DD-r2SCAN run on gallium arsenide (GaAs), pair made of iron replacing gallium and the gallium vacancy, in the lowest form on its migration path (remark: the same calculation in r2SCAN missed its lab check) finished: lowest principal value of the elastic dipole (positive if it expands the crystal) (charge -3, Fermi level at the valence band top) = -7.1 eV, middle principal value of the elastic dipole (positive if it expands the crystal) (charge -3, Fermi level at the valence band top) = -5.5 eV, highest principal value of the elastic dipole (positive if it expands the crystal) (charge -3, Fermi level at the valence band top) = -4.7 eV
DD-r2SCAN run on gallium phosphide (GaP), pair made of nitrogen replacing phosphorus and the gallium vacancy, in its lowest form at each charge (remark: not checked against measurements) finished: lowest principal value of the elastic dipole (positive if it expands the crystal) (charge -3, Fermi level at the valence band top) = -15.9 eV, middle principal value of the elastic dipole (positive if it expands the crystal) (charge -3, Fermi level at the valence band top) = -15.9 eV, highest principal value of the elastic dipole (positive if it expands the crystal) (charge -3, Fermi level at the valence band top) = -9.0 eV
r²SCAN run on gallium nitride (GaN), pair made of iron replacing gallium and germanium replacing gallium, in its lowest form at each charge (remark: not checked against measurements) finished: lowest principal value of the elastic dipole (positive if it expands the crystal) (charge +1, Fermi level at the valence band top) = -1.5 eV, middle principal value of the elastic dipole (positive if it expands the crystal) (charge +1, Fermi level at the valence band top) = 1.4 eV, highest principal value of the elastic dipole (positive if it expands the crystal) (charge +1, Fermi level at the valence band top) = 1.6 eV
r²SCAN run on HfO2 in Pca21, Si on Hf's site next to Y on Hf's site, in its lowest form at each charge (remark: the pair may not be bound; not checked against measurements) finished: lowest principal value of the elastic dipole (positive if it expands the crystal) (charge -3, Fermi level at the valence band top) = 18.7 eV, middle principal value of the elastic dipole (positive if it expands the crystal) (charge -3, Fermi level at the valence band top) = 20.8 eV, highest principal value of the elastic dipole (positive if it expands the crystal) (charge -3, Fermi level at the valence band top) = 29.8 eV
HSEsol run on α-quartz silica, pair made of carbon replacing oxygen and sodium at an interstitial site, in its lowest form at each charge (remark: not checked against measurements) finished: lowest principal value of the elastic dipole (positive if it expands the crystal) (charge -1, Fermi level at the valence band top) = 1.1 eV, middle principal value of the elastic dipole (positive if it expands the crystal) (charge -1, Fermi level at the valence band top) = 5.0 eV, highest principal value of the elastic dipole (positive if it expands the crystal) (charge -1, Fermi level at the valence band top) = 9.5 eV
r²SCAN run on monoclinic zirconium dioxide in P21/c, No. 14, pair made of germanium replacing zirconium and silicon replacing zirconium, in its lowest form at each charge (remark: not checked against measurements) finished: lowest principal value of the elastic dipole (positive if it expands the crystal) (charge -2, Fermi level at the valence band top) = 6.3 eV, middle principal value of the elastic dipole (positive if it expands the crystal) (charge -2, Fermi level at the valence band top) = 18.3 eV, highest principal value of the elastic dipole (positive if it expands the crystal) (charge -2, Fermi level at the valence band top) = 23.4 eV
r²SCAN run on zinc-blende InP in F-43m, P on In's site next to Se on P's site, in its lowest form at each charge (remark: the pair may not be bound) finished: lowest principal value of the elastic dipole (positive if it expands the crystal) (charge +2, Fermi level at the valence band top) = -3.4 eV, middle principal value of the elastic dipole (positive if it expands the crystal) (charge +2, Fermi level at the valence band top) = -3.4 eV, highest principal value of the elastic dipole (positive if it expands the crystal) (charge +2, Fermi level at the valence band top) = 7.7 eV
HSE run on 4H-silicon carbide in P63mc, No. 186, pair made of carbon on the silicon site and phosphorus replacing silicon, in its lowest form at each charge (remark: not checked against measurements) finished: lowest principal value of the elastic dipole (positive if it expands the crystal) (charge -1, Fermi level at the valence band top) = -18.3 eV, middle principal value of the elastic dipole (positive if it expands the crystal) (charge -1, Fermi level at the valence band top) = -15.2 eV, highest principal value of the elastic dipole (positive if it expands the crystal) (charge -1, Fermi level at the valence band top) = 3.2 eV
HSE run on cubic yttria in Ia-3, No. 206, pair made of fluorine replacing oxygen and the oxygen vacancy, in the lowest form on its migration path (remark: the pair may not be bound; a rival form or path lies close; not checked against measurements) finished: lowest principal value of the elastic dipole (positive if it expands the crystal) (charge +3, Fermi level at the valence band top) = 2.2 eV, middle principal value of the elastic dipole (positive if it expands the crystal) (charge +3, Fermi level at the valence band top) = 5.5 eV, highest principal value of the elastic dipole (positive if it expands the crystal) (charge +3, Fermi level at the valence band top) = 7.1 eV
HSE run on wurtzite AlN in P63mc, Mg on Al's site next to Y on Al's site, in its lowest form at each charge (remark: not checked against measurements) finished: lowest principal value of the elastic dipole (positive if it expands the crystal) (charge -1, Fermi level at the valence band top) = 10.5 eV, middle principal value of the elastic dipole (positive if it expands the crystal) (charge -1, Fermi level at the valence band top) = 29.7 eV, highest principal value of the elastic dipole (positive if it expands the crystal) (charge -1, Fermi level at the valence band top) = 30.8 eV
r²SCAN run on corundum (aluminum oxide), pair made of calcium replacing aluminum and the aluminum vacancy, in its lowest form at each charge (remark: the supercell may bias an open shell's anisotropy; not checked against measurements) finished: lowest principal value of the elastic dipole (positive if it expands the crystal) (charge -3, Fermi level at the valence band top) = 17.7 eV, middle principal value of the elastic dipole (positive if it expands the crystal) (charge -3, Fermi level at the valence band top) = 30.0 eV, highest principal value of the elastic dipole (positive if it expands the crystal) (charge -3, Fermi level at the valence band top) = 40.2 eV
r²SCAN run on diamond (carbon), substitutional platinum, in its lowest form at each charge (remark: the spin is unsure) finished: lowest principal value of the elastic dipole (positive if it expands the crystal) (charge 0) = 29.4 eV, middle principal value of the elastic dipole (positive if it expands the crystal) (charge 0) = 30.8 eV, highest principal value of the elastic dipole (positive if it expands the crystal) (charge 0) = 64.0 eV
DD-r2SCAN run on beta-gallium(III) oxide, pair made of sulfur replacing oxygen and the oxygen vacancy, in the lowest form on its migration path (remark: a rival form or path lies close; not checked against measurements) finished: lowest principal value of the elastic dipole (positive if it expands the crystal) (charge 0) = 1.9 eV, middle principal value of the elastic dipole (positive if it expands the crystal) (charge 0) = 8.1 eV, highest principal value of the elastic dipole (positive if it expands the crystal) (charge 0) = 15.8 eV
GGA-PBEsol run on c-boron nitride, zinc at an interstitial site, in the lowest form on its migration path (remark: not checked against measurements) finished: lowest principal value of the elastic dipole (positive if it expands the crystal) (charge 0) = 35.0 eV, middle principal value of the elastic dipole (positive if it expands the crystal) (charge 0) = 41.8 eV, highest principal value of the elastic dipole (positive if it expands the crystal) (charge 0) = 69.3 eV
HSE run on silicon (Si), pair made of substitutional selenium and substitutional tellurium, in its lowest form at each charge finished: lowest principal value of the elastic dipole (positive if it expands the crystal) (charge +2, Fermi level at the valence band top) = 7.5 eV, middle principal value of the elastic dipole (positive if it expands the crystal) (charge +2, Fermi level at the valence band top) = 7.5 eV, highest principal value of the elastic dipole (positive if it expands the crystal) (charge +2, Fermi level at the valence band top) = 18.3 eV
r²SCAN run on CuAu-I ordered InGaAs2, silver replacing gallium, an ordered alloy, in its lowest form at each charge (remark: not checked against measurements) finished: lowest principal value of the elastic dipole (positive if it expands the crystal) (charge -1, Fermi level at the valence band top) = 0.4 eV, middle principal value of the elastic dipole (positive if it expands the crystal) (charge -1, Fermi level at the valence band top) = 2.9 eV, highest principal value of the elastic dipole (positive if it expands the crystal) (charge -1, Fermi level at the valence band top) = 2.9 eV